Relaxed structures from a DFT study of an O vacancy holding one H in amorphous In-Y oxide (In:Y = 5:1)

They can include metastable forms and reference structures, such as a clean host or a free molecule. Learned potentials proposed many of the starting structures, and made any amorphous part.

A periodic cell (In50O90Y10), relaxed in r2SCAN:
150
Lattice="12.6513 0 0 0 12.6513 0 0 0 12.6513" pbc="T T T"
In 7.22 10.271 0.015
O 11.581 10.357 0.024
In 10.981 5.772 0.13
O 1.214 12.053 0.079
O 10.035 3.805 0.217
O 9.01 9.173 0.248
O 3.076 9.644 0.184
O 8.119 12.116 0.173
O 6.556 8.068 0.265
In 10.272 12.083 0.271
O 3.601 4.393 0.426
O 6.057 3.063 0.801
O 5.424 10.698 0.922
In 7.065 1.135 0.964
In 2.103 5.88 0.962
In 4.566 8.376 0.967
Y 1.001 9.807 1.01
In 8.317 7.243 1.185
O 11.533 1.007 1.272
O 0.035 5.189 1.25
In 12.022 3.134 1.436
O 7.514 5.297 1.4
O 1.199 7.692 1.444
O 3.229 0.926 1.47
O 10.626 7.2 1.651
In 10.469 9.359 1.716
O 3.957 6.583 1.867
In 1.05 0.396 2.004
O 10.003 11.329 2.207
Y 5.303 4.654 2.268
In 8.687 3.898 2.449
O 8.554 1.667 2.52
O 1.905 11.167 2.518
In 12.521 6.92 2.836
O 6.074 0.419 2.852
O 0.839 2.498 2.927
O 10.682 3.71 2.901
O 12.155 9.298 2.927
O 4.935 8.882 3.038
In 5.683 10.928 2.953
In 10.376 0.592 3.091
O 8.379 8.174 3.071
O 4.026 3.144 3.344
In 4.075 1.011 3.391
O 1.792 5.806 3.4
O 6.87 3.588 3.659
O 12.412 12.61 3.707
In 2.177 3.876 3.831
O 5.579 6.029 4.094
In 6.487 8.008 4.138
O 8.972 5.318 4.242
Y 3.42 7.218 4.264
O 4.244 11.501 4.329
In 11.632 10.679 4.433
Y 7.255 1.613 4.504
O 11.537 6.55 4.574
In 2.163 11.053 4.556
O 2.385 0.7 4.712
In 9.609 7.379 4.738
O 6.796 10.211 4.663
O 10.626 1.795 4.831
O 9.959 11.939 4.813
O 2.178 8.916 4.914
Y 0.287 1.755 5.035
In 10.293 3.861 4.964
In 7.116 5.015 5.281
O 10.243 9.338 5.42
O 7.646 7.18 5.608
O 5.372 1.305 5.72
In 8.554 10.689 5.702
O 2.018 3.213 5.821
O 8.394 3.155 5.939
O 4.93 8.203 5.851
In 4.921 10.242 5.878
O 0.49 10.963 5.918
O 12.094 3.831 5.976
O 7.964 0.153 6.209
In 3.395 1.665 6.338
O 3.038 6.197 6.283
In 10.094 0.686 6.517
Y 11.814 6.01 6.691
O 3.096 10.546 6.923
In 1.503 9.15 6.952
O 12.296 1.252 7.091
O 9.916 7.126 7.082
O 12.61 7.866 7.387
In 6.432 0.663 7.528
In 2.446 4.617 7.549
O 7.039 5.152 7.495
O 8.362 9.579 7.526
O 5.669 11.237 7.543
In 7.802 7.352 7.628
O 10.637 11.615 7.625
O 4.047 3.124 7.718
In 4.192 7.334 7.683
Y 10.789 9.214 7.787
In 0.329 12.101 7.847
O 2.429 0.507 7.915
In 8.632 3.457 8.04
O 10.484 4.573 8.004
In 12.125 3.107 8.134
O 0.573 5.35 8.316
O 9.755 1.652 8.388
O 0.24 10.108 8.542
O 5.931 8.189 8.636
In 3.732 11.613 8.579
O 6.871 2.45 8.712
In 5.609 4.182 8.797
O 2.559 8.196 8.758
O 4.006 5.585 8.905
In 6.934 10.261 8.86
O 4.945 0.646 9.11
O 1.594 3.182 9.122
O 7.599 12.285 9.333
In 3.269 1.975 9.441
In 9.736 12.343 9.409
Y 0.521 7.215 9.635
O 8.31 7.199 9.632
In 10.016 5.859 9.67
O 11.001 7.827 9.683
O 0.173 12.354 9.942
O 10.226 10.34 10.014
O 8.872 4.13 10.13
O 11.863 2.721 10.185
O 3.815 10.819 10.437
In 6.531 1.127 10.491
O 4.572 3.26 10.602
In 12.308 10.446 10.617
In 6.368 7.524 10.703
O 7.311 9.517 10.726
In 0.688 4.137 10.834
O 6.147 5.424 10.776
In 2.967 8.953 10.758
O 11.814 5.622 10.866
In 9.413 8.596 10.902
In 9.994 2.552 11.093
In 3.97 5.355 11.101
O 10.456 0.509 11.191
O 0.911 8.877 11.185
O 2.792 1.133 11.291
O 1.901 5.819 11.293
In 0.621 1.001 11.426
O 4.33 7.506 11.422
O 7.932 2.116 11.705
Y 7.584 4.33 12.005
O 9.157 6.498 11.959
O 5.425 0.635 12.21
O 0.712 2.79 12.47
Y 3.583 11.876 12.49
In 4.08 2.374 12.634

A periodic cell (HIn50O89Y10, charge +1), relaxed in r2SCAN:
150
Lattice="12.6513 0 0 0 12.6513 0 0 0 12.6513" pbc="T T T"
In 7.226 10.257 0.019
O 1.24 12.042 0.039
O 11.599 10.35 0.067
In 11.006 5.779 0.177
O 3.106 9.647 0.198
O 8.127 12.092 0.212
O 10.03 3.809 0.265
O 6.569 8.056 0.266
O 9.02 9.161 0.267
In 10.27 12.064 0.289
O 3.604 4.367 0.481
O 6.028 3.041 0.826
In 2.103 5.904 0.93
O 5.436 10.693 0.929
In 7.067 1.122 0.958
In 4.583 8.359 0.98
Y 1.038 9.806 1.031
In 8.315 7.23 1.211
O 11.576 0.987 1.261
O 0.06 5.178 1.299
O 3.216 0.952 1.42
In 12.05 3.124 1.398
O 7.498 5.28 1.428
O 1.183 7.693 1.433
O 10.629 7.184 1.702
In 10.491 9.34 1.727
O 3.97 6.562 1.874
In 1.03 0.377 1.966
O 10.073 11.32 2.237
Y 5.323 4.625 2.307
In 8.733 3.883 2.431
O 8.606 1.65 2.484
O 1.942 11.206 2.547
O 6.099 0.392 2.84
O 0.848 2.458 2.904
O 10.726 3.651 2.903
In 12.535 6.93 2.877
O 12.178 9.268 2.949
O 4.97 8.85 3.048
In 5.74 10.883 2.956
In 10.444 0.601 3.095
O 8.38 8.154 3.097
In 4.058 0.856 3.303
O 1.801 5.87 3.412
O 4.021 3.072 3.627
O 6.899 3.551 3.66
In 2.096 3.92 3.68
O 12.478 12.594 3.747
O 5.583 5.991 4.131
O 9.004 5.286 4.216
In 6.501 7.983 4.18
Y 3.441 7.23 4.285
O 4.258 11.486 4.287
In 11.624 10.661 4.422
Y 7.37 1.573 4.467
O 11.557 6.463 4.616
In 2.155 11.106 4.609
In 9.637 7.34 4.745
O 6.797 10.198 4.693
O 2.506 0.783 4.822
O 10.694 1.776 4.842
O 9.958 11.928 4.804
O 2.219 8.95 4.915
In 10.35 3.85 4.952
Y 0.386 1.739 5.086
In 7.165 4.98 5.276
O 10.242 9.313 5.418
O 7.672 7.131 5.623
O 5.555 1.358 5.711
O 1.991 3.399 5.734
In 8.564 10.659 5.714
In 3.771 2.322 5.799
O 8.457 3.139 5.941
O 4.945 8.219 5.874
In 4.899 10.259 5.883
O 0.449 10.9 5.949
O 12.075 3.752 6.095
O 7.989 0.113 6.236
O 3.021 6.247 6.322
In 10.091 0.659 6.485
Y 11.825 5.955 6.767
In 1.522 9.119 6.937
O 3.041 10.654 6.877
O 12.405 1.137 7.093
O 9.928 7.097 7.087
O 12.617 7.845 7.36
In 6.437 0.649 7.524
O 7.069 5.128 7.503
O 8.353 9.554 7.541
In 2.391 4.67 7.579
In 7.815 7.327 7.644
O 5.626 11.235 7.57
O 10.588 11.582 7.633
O 4.056 3.19 7.66
In 4.206 7.339 7.708
Y 10.767 9.146 7.791
In 0.125 11.934 7.868
In 8.64 3.464 8.048
O 10.489 4.572 8.081
In 11.963 2.925 8.162
H 2.327 0.294 8.332
O 9.874 1.678 8.345
O 0.602 5.405 8.452
O 0.202 9.998 8.618
In 3.671 11.655 8.584
O 6.88 2.45 8.715
O 5.944 8.168 8.652
In 5.631 4.215 8.81
O 2.581 8.25 8.754
O 4.001 5.588 8.926
In 6.909 10.248 8.86
O 1.562 3.102 9.027
O 4.914 0.682 9.057
O 7.592 12.296 9.322
In 3.296 2.018 9.379
In 9.724 12.332 9.433
In 10.015 5.838 9.749
O 8.311 7.177 9.655
Y 0.516 7.289 9.651
O 10.987 7.818 9.697
O 0.074 12.346 9.941
O 10.218 10.344 10.053
O 11.856 2.697 10.228
O 8.866 4.099 10.166
O 3.872 10.812 10.418
In 6.527 1.138 10.476
O 4.557 3.274 10.575
In 0.686 4.162 10.737
In 6.376 7.52 10.718
O 7.314 9.518 10.726
In 12.295 10.437 10.681
O 6.146 5.414 10.784
In 2.991 8.966 10.77
O 11.82 5.636 10.917
In 9.402 8.594 10.915
In 3.977 5.362 11.121
O 10.396 0.51 11.214
O 2.808 1.133 11.224
In 9.986 2.551 11.162
O 0.942 8.897 11.236
O 1.916 5.806 11.311
In 0.653 1.012 11.386
O 4.337 7.504 11.434
O 7.91 2.114 11.73
Y 7.57 4.328 12.028
O 9.167 6.478 11.991
O 5.426 0.632 12.181
O 0.739 2.815 12.423
Y 3.606 11.867 12.454
In 4.074 2.373 12.59

A periodic cell (HIn50O89Y10, charge +1), relaxed in HSE06:
150
Lattice="12.6513 0 0 0 12.6513 0 0 0 12.6513" pbc="T T T"
In 7.243 10.257 0.015
O 11.626 10.381 0.048
O 1.275 12.05 0.074
O 10.082 3.802 0.246
In 11.019 5.775 0.169
O 9.033 9.154 0.246
O 3.123 9.644 0.206
O 8.138 12.09 0.231
O 6.577 8.058 0.256
In 10.281 12.087 0.283
O 3.607 4.356 0.475
O 6.032 3.031 0.852
In 2.106 5.903 0.931
O 5.469 10.697 0.939
In 7.07 1.115 0.967
In 4.596 8.347 0.978
Y 1.064 9.812 1.037
In 8.325 7.23 1.197
O 11.559 0.982 1.283
O 0.061 5.166 1.298
O 3.23 0.946 1.425
In 12.028 3.117 1.407
O 7.522 5.268 1.421
O 1.177 7.691 1.424
O 10.649 7.205 1.668
In 10.535 9.354 1.669
O 3.973 6.554 1.85
In 1.024 0.37 1.987
O 10.085 11.312 2.215
Y 5.318 4.624 2.312
O 8.585 1.647 2.513
In 8.708 3.885 2.464
O 1.925 11.2 2.57
O 6.077 0.387 2.854
O 0.84 2.46 2.908
O 10.692 3.637 2.907
In 12.536 6.938 2.864
O 12.18 9.289 2.932
O 4.971 8.84 3.041
In 5.714 10.875 2.967
In 10.427 0.586 3.102
O 8.353 8.093 3.098
In 4.046 0.861 3.305
O 1.812 5.863 3.409
O 4.006 3.075 3.634
O 6.889 3.568 3.678
In 2.083 3.915 3.692
O 12.466 12.595 3.745
O 5.58 5.992 4.13
In 6.49 7.976 4.179
O 9.012 5.273 4.261
Y 3.438 7.219 4.317
O 4.248 11.471 4.306
In 11.62 10.66 4.416
Y 7.327 1.582 4.474
O 11.56 6.513 4.603
In 2.156 11.083 4.616
In 9.626 7.343 4.745
O 6.785 10.19 4.69
O 2.511 0.788 4.815
O 9.947 11.916 4.799
O 10.711 1.749 4.851
In 10.329 3.807 4.96
O 2.227 8.942 4.952
Y 0.384 1.722 5.087
In 7.162 4.993 5.282
O 10.231 9.322 5.405
O 7.658 7.135 5.63
O 5.538 1.37 5.734
O 1.979 3.395 5.735
In 8.551 10.649 5.692
In 3.754 2.325 5.803
O 8.454 3.109 5.94
O 4.934 8.226 5.883
In 4.889 10.256 5.902
O 0.448 10.912 5.936
O 12.045 3.763 6.093
O 7.965 0.103 6.221
O 3.054 6.223 6.332
In 10.051 0.654 6.472
Y 11.811 5.971 6.747
O 3.041 10.659 6.905
In 1.511 9.138 6.957
O 12.442 1.161 7.107
O 9.927 7.124 7.062
O 12.613 7.851 7.369
In 6.432 0.647 7.527
O 7.068 5.112 7.494
O 8.354 9.564 7.532
In 2.394 4.668 7.59
In 7.827 7.329 7.642
O 5.625 11.228 7.584
O 10.584 11.611 7.638
O 4.051 3.192 7.657
In 4.205 7.338 7.716
Y 10.766 9.144 7.778
In 0.1 11.959 7.871
In 8.634 3.465 8.042
In 11.93 2.946 8.137
O 10.457 4.602 8.065
O 9.867 1.684 8.311
H 2.353 0.323 8.353
O 0.595 5.408 8.405
O 5.957 8.156 8.645
O 0.182 10.028 8.588
In 3.674 11.67 8.598
O 6.882 2.451 8.711
In 5.63 4.212 8.803
O 2.579 8.245 8.752
O 4.019 5.587 8.931
In 6.922 10.247 8.852
O 4.927 0.688 9.065
O 1.605 3.139 9.074
O 7.594 12.299 9.322
In 3.317 2.032 9.393
In 9.713 12.334 9.43
O 8.318 7.174 9.65
Y 0.51 7.264 9.636
O 10.984 7.814 9.69
In 10.019 5.83 9.759
O 10.218 10.343 10.045
O 0.102 12.334 9.964
O 11.833 2.735 10.178
O 8.871 4.097 10.167
O 3.832 10.819 10.424
In 6.54 1.149 10.475
O 4.586 3.277 10.578
In 6.373 7.518 10.71
O 7.308 9.52 10.72
In 12.291 10.421 10.657
In 0.677 4.142 10.752
O 6.151 5.421 10.801
In 2.989 8.965 10.771
O 11.832 5.642 10.91
In 9.398 8.591 10.894
In 3.983 5.357 11.122
O 10.365 0.517 11.2
O 2.84 1.144 11.24
In 10 2.56 11.158
O 0.945 8.893 11.198
O 1.924 5.773 11.32
In 0.711 0.98 11.399
O 4.337 7.508 11.418
O 7.91 2.124 11.734
Y 7.581 4.328 12.023
O 9.18 6.469 11.991
O 5.446 0.635 12.179
O 0.678 2.78 12.406
Y 3.631 11.87 12.46
In 4.103 2.372 12.602

A periodic cell (In50O90Y10), relaxed in HSE06:
150
Lattice="12.6513 0 0 0 12.6513 0 0 0 12.6513" pbc="T T T"
In 7.234 10.271 0.014
O 11.608 10.389 0.008
In 10.995 5.769 0.122
O 1.246 12.061 0.107
O 10.1 3.796 0.181
O 9.021 9.167 0.229
O 3.094 9.643 0.193
O 8.122 12.115 0.201
O 6.563 8.07 0.262
In 10.277 12.108 0.268
O 3.6 4.388 0.418
O 6.057 3.057 0.824
O 5.455 10.709 0.937
In 7.062 1.133 0.976
In 2.103 5.883 0.958
In 4.578 8.366 0.969
Y 1.027 9.815 1.017
In 8.326 7.242 1.177
O 11.511 1.003 1.294
O 0.037 5.177 1.253
In 11.992 3.127 1.436
O 7.54 5.282 1.398
O 1.187 7.69 1.431
O 3.23 0.931 1.458
O 10.648 7.222 1.618
In 10.517 9.376 1.657
O 3.954 6.578 1.85
In 1.041 0.39 2.02
O 10.02 11.323 2.188
Y 5.292 4.654 2.274
In 8.648 3.898 2.499
O 1.896 11.167 2.534
O 8.527 1.66 2.553
In 12.519 6.926 2.824
O 6.04 0.42 2.872
O 0.822 2.498 2.93
O 10.638 3.693 2.898
O 12.159 9.322 2.912
O 4.939 8.873 3.032
In 5.657 10.923 2.97
In 10.361 0.579 3.1
O 8.35 8.112 3.075
O 4.002 3.157 3.336
In 4.054 1.032 3.368
O 1.798 5.808 3.409
O 6.848 3.598 3.69
O 12.408 12.611 3.708
In 2.155 3.876 3.83
O 5.574 6.03 4.097
In 6.476 8.001 4.143
O 8.976 5.303 4.29
Y 3.418 7.212 4.294
In 11.629 10.679 4.429
O 4.233 11.475 4.356
Y 7.219 1.614 4.525
O 11.534 6.592 4.558
In 2.165 11.037 4.558
O 2.403 0.711 4.702
In 9.596 7.382 4.739
O 6.788 10.206 4.663
O 10.647 1.772 4.837
O 9.954 11.93 4.811
O 2.188 8.913 4.945
Y 0.289 1.741 5.036
In 10.281 3.823 4.97
In 7.111 5.025 5.293
O 10.234 9.348 5.409
O 7.633 7.182 5.618
In 8.545 10.684 5.686
O 5.37 1.309 5.761
O 2.015 3.213 5.815
O 8.4 3.124 5.941
O 4.922 8.208 5.862
In 4.913 10.238 5.902
O 0.496 10.976 5.904
O 12.077 3.847 5.962
O 7.95 0.139 6.201
In 3.391 1.672 6.339
O 3.062 6.192 6.297
In 10.078 0.681 6.513
Y 11.799 6.029 6.668
In 1.496 9.165 6.967
O 3.103 10.535 6.965
O 12.306 1.276 7.099
O 9.917 7.151 7.056
O 12.612 7.868 7.395
In 6.438 0.654 7.54
In 2.458 4.623 7.548
O 7.04 5.135 7.487
O 8.365 9.588 7.52
In 7.817 7.351 7.628
O 5.669 11.227 7.563
O 10.643 11.633 7.633
O 4.041 3.134 7.716
In 4.192 7.339 7.695
Y 10.787 9.214 7.777
O 2.445 0.52 7.919
In 0.309 12.123 7.854
In 8.635 3.445 8.037
O 10.466 4.592 7.989
In 12.153 3.157 8.106
O 0.566 5.339 8.269
O 9.711 1.625 8.368
O 0.223 10.134 8.518
O 5.946 8.174 8.635
In 3.736 11.63 8.59
O 6.868 2.45 8.712
In 5.61 4.177 8.79
O 2.558 8.186 8.764
O 4.028 5.586 8.907
In 6.946 10.253 8.858
O 4.954 0.652 9.118
O 1.618 3.208 9.142
O 7.594 12.276 9.346
In 3.282 1.991 9.439
In 9.724 12.338 9.403
Y 0.518 7.199 9.62
O 8.319 7.189 9.628
In 10.024 5.845 9.674
O 10.998 7.818 9.673
O 10.226 10.331 10.007
O 0.189 12.345 9.962
O 11.843 2.761 10.126
O 8.879 4.127 10.125
O 3.773 10.83 10.441
In 6.545 1.135 10.492
O 4.58 3.269 10.597
In 12.302 10.434 10.596
In 6.367 7.518 10.701
O 7.304 9.512 10.725
In 0.675 4.121 10.841
O 6.152 5.428 10.802
In 2.965 8.955 10.76
O 11.827 5.631 10.859
In 9.41 8.587 10.884
In 10.011 2.556 11.077
In 3.975 5.355 11.099
O 0.914 8.875 11.149
O 10.423 0.512 11.177
O 2.818 1.145 11.29
O 1.904 5.789 11.296
In 0.68 0.972 11.435
O 4.331 7.512 11.408
O 7.932 2.127 11.708
Y 7.604 4.331 12.002
O 9.167 6.489 11.964
O 5.439 0.644 12.207
O 0.652 2.76 12.447
Y 3.606 11.881 12.491
In 4.103 2.381 12.63

A periodic cell (HIn50O89Y10, net moment 1 μB), relaxed in r2SCAN:
150
Lattice="12.6513 0 0 0 12.6513 0 0 0 12.6513" pbc="T T T"
In 7.19 10.267 0.036
In 10.972 5.769 0.058
O 11.559 10.335 0.088
O 10.06 3.794 0.177
O 3.087 9.641 0.216
O 6.52 8.056 0.306
O 8.99 9.161 0.278
In 10.258 12.086 0.312
O 3.607 4.433 0.406
O 8.095 12.059 0.376
O 6.02 3.061 0.839
In 7.096 1.17 0.921
In 2.124 5.908 0.918
In 4.559 8.403 1.044
Y 1.009 9.809 0.992
O 5.404 10.666 0.993
O 0.059 5.166 1.17
In 8.298 7.237 1.185
O 11.559 0.95 1.316
In 12.003 3.098 1.363
O 7.516 5.288 1.393
O 1.201 7.692 1.428
O 3.243 0.937 1.459
O 10.644 7.172 1.638
In 10.474 9.337 1.745
In 1.066 0.425 1.922
O 3.948 6.6 1.933
Y 5.329 4.679 2.26
O 10.068 11.299 2.261
In 8.721 3.897 2.415
O 8.612 1.678 2.485
O 1.897 11.172 2.482
O 6.112 0.458 2.835
In 12.518 6.859 2.788
O 0.808 2.525 2.886
O 10.719 3.725 2.87
O 8.404 8.209 3.046
O 12.164 9.252 2.995
In 5.705 10.988 2.999
In 10.418 0.553 3.123
O 4.921 8.896 3.144
In 4.149 1.116 3.322
O 4.004 3.236 3.337
O 1.783 5.88 3.463
O 6.897 3.609 3.642
In 2.12 3.912 3.792
O 12.482 12.565 3.754
O 5.611 6.067 4.109
O 9.008 5.323 4.197
In 6.555 8.042 4.187
Y 3.549 7.186 4.299
O 4.252 11.601 4.364
O 2.388 0.833 4.535
Y 7.353 1.631 4.475
In 11.645 10.643 4.503
In 2.113 11.303 4.504
O 11.549 6.569 4.567
In 9.645 7.386 4.608
O 6.788 10.214 4.684
O 10.622 1.78 4.839
In 10.337 3.866 4.941
O 9.98 11.902 4.857
Y 0.305 1.769 5.018
In 7.166 5.011 5.271
O 2.729 9.349 5.376
O 10.231 9.279 5.492
O 5.495 1.455 5.632
O 7.785 7.179 5.609
O 2.058 3.229 5.795
In 4.778 10.145 5.792
In 8.539 10.676 5.756
O 8.439 3.182 5.912
O 12.174 3.864 5.883
O 5.103 8.121 5.928
O 0.567 10.989 5.989
O 7.942 0.124 6.203
In 3.519 1.746 6.207
O 3.045 6.229 6.264
In 10.078 0.672 6.538
Y 11.844 6.037 6.67
H 3.258 0.099 6.921
O 12.309 1.25 7.082
In 1.488 9.301 7.139
O 9.942 7.045 7.404
O 12.614 7.927 7.355
In 6.348 0.601 7.47
In 2.45 4.623 7.52
O 7.011 5.174 7.465
O 5.451 11.143 7.492
In 7.74 7.367 7.646
O 8.273 9.566 7.559
O 10.583 11.581 7.639
O 4.023 3.119 7.716
In 4.188 7.327 7.701
O 10.515 4.476 7.884
Y 10.732 9.188 7.865
In 8.631 3.409 8.018
In 12.175 3.124 8.092
In 0.13 12.143 8.08
O 0.587 5.387 8.257
O 9.705 1.595 8.404
O 6.837 2.432 8.638
O 0.173 10.124 8.648
In 3.562 11.616 8.633
O 5.89 8.169 8.684
In 5.606 4.177 8.774
O 2.577 8.253 8.766
O 3.982 5.578 8.883
In 6.783 10.255 8.872
O 1.908 0.24 9.018
O 4.876 0.634 9.051
O 1.597 3.219 9.102
O 7.503 12.257 9.271
In 3.25 1.974 9.448
In 10.036 5.914 9.455
In 9.701 12.308 9.47
Y 0.537 7.168 9.686
O 8.269 7.185 9.658
O 11.066 7.877 9.823
O 10.086 10.275 10.023
O 11.855 2.652 10.115
O 8.9 4.192 10.054
O 12.112 12.31 10.129
In 6.491 1.145 10.431
O 4.005 10.773 10.473
O 4.582 3.264 10.569
O 6.12 5.433 10.75
In 6.314 7.532 10.739
O 7.234 9.516 10.749
In 12.154 10.292 10.687
O 11.776 5.557 10.781
In 2.997 8.99 10.792
In 0.648 4.057 10.866
In 9.328 8.541 10.933
In 9.972 2.578 11.018
In 3.946 5.34 11.068
In 0.773 0.852 11.194
O 0.938 8.859 11.211
O 9.961 0.554 11.305
O 1.858 5.775 11.259
O 2.884 1.187 11.369
O 4.279 7.472 11.458
O 7.828 2.223 11.648
Y 7.613 4.401 11.947
O 9.109 6.482 11.993
O 5.469 0.617 12.191
O 0.665 2.625 12.403
Y 3.647 11.873 12.5
In 4.118 2.396 12.637
O 1.278 12.002 12.646

A periodic cell (HIn50O89Y10, net moment 1 μB), relaxed in HSE06:
150
Lattice="12.6513 0 0 0 12.6513 0 0 0 12.6513" pbc="T T T"
In 7.214 10.28 0.037
O 11.593 10.385 0.019
In 10.989 5.771 0.126
O 1.229 12.074 0.093
O 10.109 3.794 0.179
O 9.016 9.176 0.241
O 3.081 9.653 0.208
O 8.11 12.12 0.235
O 6.544 8.088 0.301
In 10.263 12.103 0.279
O 3.596 4.427 0.405
O 6.034 3.074 0.821
In 2.103 5.925 0.921
In 7.054 1.154 0.974
In 4.567 8.407 1.019
Y 1.005 9.823 0.999
O 5.43 10.71 0.986
In 8.326 7.251 1.175
O 11.52 1.006 1.316
O 0.055 5.195 1.268
O 3.198 0.987 1.446
In 11.983 3.144 1.437
O 7.525 5.297 1.4
O 1.177 7.71 1.425
O 10.656 7.225 1.622
In 10.507 9.371 1.692
O 3.933 6.606 1.879
In 1.023 0.425 1.992
O 10.042 11.328 2.21
Y 5.288 4.695 2.253
In 8.637 3.913 2.503
O 1.935 11.191 2.479
O 8.519 1.675 2.565
In 12.514 6.907 2.817
O 6.002 0.47 2.877
O 0.806 2.546 2.943
O 10.634 3.724 2.894
O 12.184 9.337 2.942
In 5.622 10.984 3.015
In 10.357 0.586 3.11
O 8.394 8.145 3.07
O 4.9 8.897 3.111
In 4.05 1.166 3.332
O 3.958 3.264 3.33
O 1.783 5.919 3.507
O 6.822 3.624 3.697
O 12.459 12.598 3.738
In 2.103 3.961 3.841
O 5.564 6.077 4.089
In 6.529 8.037 4.123
O 8.968 5.312 4.285
Y 3.513 7.202 4.331
Y 7.217 1.642 4.532
In 11.619 10.691 4.453
In 2.124 11.197 4.487
O 4.22 11.529 4.454
O 11.54 6.607 4.573
O 2.407 0.772 4.667
In 9.612 7.392 4.749
O 6.764 10.21 4.666
O 10.658 1.782 4.83
O 9.952 11.944 4.825
Y 0.284 1.786 5.037
In 10.279 3.837 4.966
In 7.103 5.045 5.293
O 2.636 9.213 5.271
O 10.234 9.365 5.435
O 7.657 7.188 5.609
In 8.522 10.694 5.691
O 5.371 1.368 5.758
O 2.009 3.242 5.816
In 4.801 10.122 5.84
O 8.414 3.12 5.941
O 5.043 8.128 5.948
O 0.567 10.965 5.925
O 12.076 3.869 5.962
O 7.926 0.135 6.199
In 3.395 1.704 6.326
O 3.053 6.217 6.307
In 10.056 0.703 6.513
Y 11.791 6.037 6.684
O 12.288 1.298 7.093
O 9.912 7.16 7.08
In 1.481 9.206 7.061
O 12.607 7.891 7.38
H 3.016 10.507 7.381
In 6.397 0.633 7.522
In 2.437 4.634 7.546
O 7.024 5.147 7.481
O 8.326 9.6 7.527
O 5.522 11.163 7.512
In 7.794 7.361 7.629
O 10.643 11.648 7.631
O 4.022 3.147 7.721
In 4.2 7.313 7.735
Y 10.757 9.216 7.794
O 2.438 0.488 7.86
In 0.256 12.152 7.872
In 8.62 3.443 8.04
O 10.46 4.59 7.998
In 12.134 3.163 8.118
O 0.563 5.366 8.281
O 9.69 1.62 8.38
O 0.206 10.154 8.528
In 3.705 11.641 8.641
O 6.848 2.442 8.704
O 5.928 8.174 8.68
In 5.605 4.177 8.792
O 2.565 8.228 8.758
In 6.863 10.233 8.844
O 4.005 5.577 8.918
O 4.927 0.65 9.104
O 1.593 3.207 9.13
O 7.531 12.259 9.304
In 3.265 2.004 9.428
In 9.669 12.326 9.399
O 8.312 7.203 9.63
In 10.005 5.855 9.678
Y 0.5 7.196 9.654
O 10.998 7.826 9.688
O 10.219 10.336 9.997
O 0.198 12.349 9.966
O 11.844 2.742 10.142
O 8.869 4.125 10.126
In 6.524 1.137 10.486
O 3.779 10.84 10.484
O 4.565 3.273 10.591
In 12.284 10.452 10.613
In 6.366 7.531 10.737
O 7.287 9.533 10.736
In 0.668 4.125 10.845
O 6.147 5.435 10.803
In 2.966 8.964 10.788
O 11.817 5.63 10.862
In 9.392 8.606 10.89
In 9.998 2.546 11.076
In 3.971 5.369 11.097
O 10.393 0.494 11.175
O 0.91 8.893 11.151
O 2.807 1.149 11.272
O 1.888 5.813 11.281
In 0.669 0.995 11.427
O 4.319 7.515 11.427
O 7.915 2.129 11.709
Y 7.598 4.339 12.002
O 9.154 6.484 11.97
O 5.424 0.651 12.21
O 0.66 2.775 12.461
Y 3.589 11.896 12.519
In 4.091 2.405 12.609
